DFT results

With HSE06 on r2SCAN geometries, we obtain for an O atom (bonded to 1 In, 1 Ga and 1 Zn; 3.38 Å from the defect) at interstitial H (charge +1; as a hydroxyl; nearest metals Ga at 2.4 Å, In at 2.6 Å, Zn at 2.8 Å, Ga at 3.2 Å and Zn at 3.3 Å) in low-density amorphous structure of InGaZnO₄ at 4.75 grams per cubic centimetre (remark: such values missed their lab check; a learned potential made the glass) a quadrupole coupling C_Q of ¹⁷O of 5.43 MHz.